Formula & Case & Theory & Remark & ΔBE_initial(Cl 2p3/2) vs. Cl bonded to 3 F in ClF$_{3}$(g) [eV] \\
\hline
clean wurtzite ZnO(10$\bar{1}$0) & Cl atom (in ClF2; bonded to 2 F, and to O of the surface) of reacted ClF3 (split into ClF2 (on O and Zn) and F (on Zn)), surface coverage 0.75 nm⁻² & r2SCAN ΔSCF on r2SCAN+rVV10 geometries & not checked against measurements; other products may be lower; functionals disagree widely & -0.64 \\